Computed values

At the DFT (PBEsol) level, GaAlNP in No. 26 (remark: doubtful: the gap is so narrow that the bands may be crossed or inverted) shows a computed electronic band gap of 0.13 eV.
At the DFT (PBEsol) level, V_Al^{0} (site 1 of 3) in In2GaAl3As6 in No. 156 (calculated in a cell of 36 atoms) (remark: doubtful) shows a total magnetization of the cell of 0.333 μ_B and a highest spin magnetic moment among all atomic sites of 0.029 μ_B.
According to MACE-MPA-0 (machine-learned potential), SrMg5P4 in No. 164 (remark: without LO-TO splitting) has a highest Γ-point phonon frequency of 321 cm⁻¹.
According to BEEF-vdW, Zr2Rh3Ni3 in No. 47 has a near-Fermi-level density of states (DOS, window half-width ≈ 0.4 eV) of 0.873 states/eV per atom, a spin polarization near the Fermi level of -13.97 % and a highest spin magnetic moment among all atomic sites of 0.304 μ_B.
According to r2SCAN+D3(BJ)+SOC, a 2D slab of GeSeTe in No. 12 (2L) has a near-Fermi-level density of states (DOS, window half-width ≈ 0.2 eV) of 0.424 states/eV per atom.
According to DFT (PBEsol), HfZrMoZn in F-43m has an elastic modulus C44 of 59.28 GPa, a VRH Poisson's ratio of 0.360, a polycrystalline longitudinal elastic wave velocity vl of 4.529 km/s, a shear sound speed (polycrystalline) of 2.116 km/s and an elastic Debye temperature θD of 271.4 K.
At the hybrid DFT (HSE06) level, a neutral Sn vacancy in PdCuSn4 in Fmmm (24-atom cell) shows a near-Fermi-level density of states (DOS, window half-width ≈ 0.4 eV) of 0.357 states/eV per atom.
At the DFT (PBEsol) level, Cd4SeSTe2 in No. 82 shows an atomic volume of 30.1 Å³/atom.
At the DFT-LDA level, Ta4W4Mo3 in No. 12 shows a near-Fermi-level density of states (DOS, window half-width ≈ 0.4 eV) of 0.534 states/eV per atom.
According to AM05, a vanadium substitutional on Pt in FeSi-type PtAl (1 out of 16) (remark: doubtful: it includes the strain energy of another functional's geometry) has a substitutional energy of 2.51 eV.
At the mBEEF level, lithium orthotantalate (Li3TaO4) in No. 12 (remark: doubtful: it includes the strain energy of another functional's geometry) shows a ΔHf of -2.67 eV atom⁻¹.
At the DFT (r2SCAN) level, V_Zn^{0} (site 4 of 4) in CdZn2S3 in No. 8 (calculated in a cell of 36 atoms) shows an average outward movement of the atoms coordinating the defect site of 0.013 Å and a largest atomic shift in the host crystal of 0.248 Å.
According to GAM, Ra substituting for K in rhombohedral KNbO3 in R3m (1 in 7) (remark: doubtful: it includes the strain energy of another functional's geometry) has a substitutional energy of -0.03 eV.
According to PET-MAD-S 1.6 (machine-learned potential), ScZr2Zn3 in No. 123 has a lowest q = 0 optical phonon frequency ν_opt (minus sign if imaginary) of 89.07 cm⁻¹.
At the HISS level, the (311) L12 CrPt3 surface in No. 221 (7.0 Å thick layer) (remark: doubtful) shows a work function of 5.10 eV.
At the PET-OMat-S (machine-learned potential) level, V_Zr^{0} (16-fold site) in Zr4ZnO2 in No. 11 (relative to the pure elements, supercell of 28 atoms) shows a formation energy E_f of 1.98 eV.